DD-r2SCAN run on gallium nitride, pair made of substitutional cadmium on the gallium site and fluorine at an interstitial site, in its lowest form at each charge (remark: the spin is unsure; not checked against measurements) finished: relaxation volume in charge state 0 = 19.0 Å^3, dE_f/dε for biaxial strain in the (001) plane, tension positive, q = 0 = -263 meV/%, minimum ∂E_form/∂ε over orientations, uniaxial tension along [100] with lateral relaxation, charge state 0 = -94 meV/%, maximum ∂E_form/∂ε over orientations, uniaxial tension along [100] with lateral relaxation, charge state 0 = -78 meV/%
r²SCAN run on CuAl (C2/m), added Al atom, having taken the site of one Cu, which it pushed off, cell with β = 125° finished: relaxation volume in a 240-site supercell = 15.1 Å^3, distance from the point-defect atom to the closest copper atom = 2.49 Å
DD-r2SCAN run on sapphire (alumina), pair made of substitutional lanthanum on the aluminum site and substitutional yttrium on the aluminum site, in its lowest form at each charge (remark: not checked against measurements) finished: relaxation volume in charge state 0 = 30.1 Å^3, dE_f/dε for biaxial strain in the (001) plane, tension positive, q = 0 = -1117 meV/%, minimum ∂E_form/∂ε over orientations, uniaxial tension along [100] with lateral relaxation, charge state 0 = -414 meV/%, maximum ∂E_form/∂ε over orientations, uniaxial tension along [100] with lateral relaxation, charge state 0 = -376 meV/%
HSE run on germanium, divacancy, in its lowest form at each charge (remark: the spin is unsure) finished: relaxation volume in charge state 0 = -26.5 Å^3, dE_f/dε for biaxial strain in the (001) plane, tension positive, q = 0 = 156 meV/%, minimum ∂E_form/∂ε over orientations, uniaxial tension along [110] with lateral relaxation, charge state 0 = 21 meV/%, maximum ∂E_form/∂ε over orientations, uniaxial tension along [110] with lateral relaxation, charge state 0 = 132 meV/%
r²SCAN run on LuSi (Cmcm), interstitial O next to a vacancy of Lu (remark: probably only metastable against splitting into two defects) finished: relaxation volume in a 192-site supercell = 6.8 Å^3, distance from the point-defect atom to the closest silicon atom = 1.83 Å, offset of the O atom from the centre of the vacant lattice site = 2.97 Å, Bader net charge of the oxygen atom forming the defect = -1.55 e
GGA-PBEsol run on θ-TaN (P-6m2), interstitial He, in the lowest form on its migration path (remark: not checked against measurements) finished: relaxation volume = 4.5 Å^3
DD-r2SCAN run on aluminum nitride, pair made of substitutional hafnium on the aluminum site and substitutional sulfur on the nitrogen site, in its lowest form at each charge (remark: not checked against measurements) finished: relaxation volume of the defect with charge +1, electron chemical potential at the VBM = 20.6 Å^3, relaxation volume in charge state +1 with the Fermi level at the conduction band minimum = 27.6 Å^3, strain derivative of the defect formation energy, dE_f/dε, for biaxial tension in the (001) plane, q = +1, EF at the VBM = -400 meV/%, strain derivative of the defect formation energy for uniaxial stress along [100] (tensile strain positive), charge state +1, EF at the VBM, minimum over defect orientations = -164 meV/%, maximum strain derivative of the defect formation energy over orientations, uniaxial tension along [100], charge state +1, Fermi level at the VBM = -132 meV/%
HSE run on gallium arsenide, pair made of substitutional copper on the gallium site and lithium at an interstitial site, in its lowest form at each charge finished: relaxation volume in charge state 0 = 1.5 Å^3, biaxial strain coefficient of the defect formation energy ((001) plane, tensile positive), lowest value over all orientations, charge state 0 = -12 meV/%, biaxial strain coefficient of the defect formation energy ((001) plane, tensile positive), highest value over all orientations, charge state 0 = 1 meV/%, minimum ∂E_form/∂ε over orientations, uniaxial tension along [110] with lateral relaxation, charge state 0 = -26 meV/%, maximum ∂E_form/∂ε over orientations, uniaxial tension along [110] with lateral relaxation, charge state 0 = 24 meV/%
HSEsol run on monoclinic HfO2 (P21/c), F on O's site next to Y on Hf's site, in its lowest form at each charge (remark: not checked against measurements) finished: relaxation volume in charge state 0 = 6.5 Å^3, dE_f/dε for biaxial strain in the (001) plane, tension positive, q = 0 = -110 meV/%, dE_f/dε (uniaxial stress ∥ [100], tensile ε > 0, q = 0) = -45 meV/%
r²SCAN run on gallium phosphide, substitutional silicon on the phosphorus site, in its lowest form at each charge (remark: not checked against measurements) finished: relaxation volume in charge state 0 = 4.0 Å^3, dE_f/dε for biaxial strain in the (001) plane, tension positive, q = 0 = -25 meV/%, minimum ∂E_form/∂ε over orientations, uniaxial tension along [110] with lateral relaxation, charge state 0 = -34 meV/%, maximum ∂E_form/∂ε over orientations, uniaxial tension along [110] with lateral relaxation, charge state 0 = 9 meV/%
r²SCAN run on titanium disilicide (Fddd), phosphorus at an interstitial site, most stable site, P takes a site of Si and pushes that atom out, P next to 5 Ti and 9 Si, host Si displaced off the lattice sites (remark: rough, from a coarse k-mesh) finished: relaxation volume = 16.2 Å^3
HSE run on cubic Sc2O3 (Ia-3), Al on Sc's site next to a vacancy of O, in its lowest form at each charge (remark: not checked against measurements) finished: relaxation volume in charge state 0 = -7.6 Å^3, biaxial strain coefficient of the defect formation energy ((001) plane, tensile positive), lowest value over all orientations, charge state 0 = 83 meV/%, biaxial strain coefficient of the defect formation energy ((001) plane, tensile positive), highest value over all orientations, charge state 0 = 114 meV/%, minimum ∂E_form/∂ε over orientations, uniaxial tension along [110] with lateral relaxation, charge state 0 = 25 meV/%, maximum ∂E_form/∂ε over orientations, uniaxial tension along [110] with lateral relaxation, charge state 0 = 57 meV/%
r²SCAN run on fluorite calcium fluoride, pair made of substitutional tin on the calcium site and the calcium vacancy, in the lowest form on its migration path (remark: a rival form or path lies close; not checked against measurements) finished: relaxation volume in charge state 0 = 1.4 Å^3
r²SCAN run on zirconium diboride (P6/mmm), oxygen at an interstitial site, most stable site, O next to 2 B (remark: rough, from a coarse k-mesh) finished: relaxation volume = 11.7 Å^3
GGA-PBEsol run on rutile SnO2 (P42/mnm), interstitial Br, in the lowest form on its migration path (remark: a rival form or path lies close; not checked against measurements) finished: relaxation volume of the defect with charge +1, electron chemical potential at the VBM = 21.0 Å^3, relaxation volume in charge state +1 with the Fermi level at the conduction band minimum = 29.6 Å^3
r²SCAN run on osmium monosilicide (Pm3̄m), pair made of nitrogen at an interstitial site and the silicon vacancy finished: relaxation volume in a 216-site supercell = 1.3 Å^3, distance from the point-defect atom to the closest silicon atom = 1.72 Å, offset of the N atom from the centre of the vacant lattice site = 1.60 Å, Bader net charge of the nitrogen atom forming the defect = -1.60 e
r²SCAN run on silicon, pair made of a carbon substitutional and a zinc substitutional, in its lowest form at each charge (remark: the spin is unsure) finished: relaxation volume in charge state 0 = -21.6 Å^3, dE_f/dε for biaxial strain in the (001) plane, tension positive, q = 0 = 165 meV/%, minimum ∂E_form/∂ε over orientations, uniaxial tension along [110] with lateral relaxation, charge state 0 = 39 meV/%, maximum ∂E_form/∂ε over orientations, uniaxial tension along [110] with lateral relaxation, charge state 0 = 116 meV/%
HSE run on gallium antimonide, pair made of the gallium vacancy and hydrogen at an interstitial site, in its lowest form at each charge (remark: not checked against measurements) finished: relaxation volume of the defect with charge -1, electron chemical potential at the VBM = -11.9 Å^3, relaxation volume in charge state -1 with the Fermi level at the conduction band minimum = -36.4 Å^3, lowest (most negative or least positive) strain derivative of the formation energy among defect orientations, (001) biaxial tension, charge state -1, Fermi level at the valence band maximum = 21 meV/%, maximum dE_f/dε over defect orientations for biaxial tensile strain in the (001) plane, q = -1, EF at the VBM = 59 meV/%, strain derivative of the defect formation energy for uniaxial stress along [110] (tensile strain positive), charge state -1, EF at the VBM, minimum over defect orientations = -4 meV/%, maximum strain derivative of the defect formation energy over orientations, uniaxial tension along [110], charge state -1, Fermi level at the VBM = 48 meV/%
DD-r2SCAN run on β-silicon nitride, pair made of substitutional aluminum on the silicon site and substitutional carbon on the silicon site, in its lowest form at each charge (remark: not checked against measurements) finished: relaxation volume in charge state 0 = -0.2 Å^3
GGA-PBEsol run on zincblende zinc sulfide (F4̄3m), aluminum at an interstitial site, in the lowest form on its migration path (remark: a rival form or path lies close; not checked against measurements) finished: relaxation volume of the defect with charge +1, electron chemical potential at the VBM = 20.7 Å^3, relaxation volume in charge state +1 with the Fermi level at the conduction band minimum = 29.4 Å^3
r²SCAN run on alpha-quartz germanium dioxide (P3₁21), boron at an interstitial site, in the lowest form on its migration path (remark: depends on the cell's size; a rival form or path lies close; not checked against measurements) finished: relaxation volume of the defect with charge +3, electron chemical potential at the VBM = -11.7 Å^3, relaxation volume in charge state +3 with the Fermi level at the conduction band minimum = 8.3 Å^3
r²SCAN run on zirconium trialuminide (I4/mmm), pair made of carbon at an interstitial site and the aluminum vacancy, vacancy on the 4e Al site, in a hole beside the vacant site, D023 structure finished: relaxation volume in a 200-site supercell = 5.9 Å^3, distance from the point-defect atom to the closest aluminum atom = 2.02 Å, offset of the C atom from the centre of the vacant lattice site = 2.03 Å, Bader net charge of the carbon atom forming the defect = -2.75 e
DD-r2SCAN run on 4H-silicon carbide, pair made of substitutional chlorine on the carbon site and substitutional titanium on the silicon site, in its lowest form at each charge (remark: not checked against measurements) finished: relaxation volume of the defect with charge +3, electron chemical potential at the VBM = 14.3 Å^3, relaxation volume in charge state +3 with the Fermi level at the conduction band minimum = 15.8 Å^3, strain derivative of the defect formation energy, dE_f/dε, for biaxial tension in the (001) plane, q = +3, EF at the VBM = -623 meV/%, strain sensitivity of the charged-state formation energy at the VBM, q = +3, uniaxial tensile stress along [100], signed per unit tensile strain = -249 meV/%
DD-r2SCAN run on diamond (carbon), pair made of a boron substitutional and a beryllium substitutional, in its lowest form at each charge (remark: the pair may not be bound) finished: relaxation volume of the defect with charge -2, electron chemical potential at the VBM = 5.9 Å^3, relaxation volume in charge state -2 with the Fermi level at the conduction band minimum = 4.2 Å^3, strain derivative of the defect formation energy, dE_f/dε, for biaxial tension in the (001) plane, q = -2, EF at the VBM = -308 meV/%, strain derivative of the defect formation energy for uniaxial stress along [110] (tensile strain positive), charge state -2, EF at the VBM, minimum over defect orientations = -187 meV/%, maximum strain derivative of the defect formation energy over orientations, uniaxial tension along [110], charge state -2, Fermi level at the VBM = -118 meV/%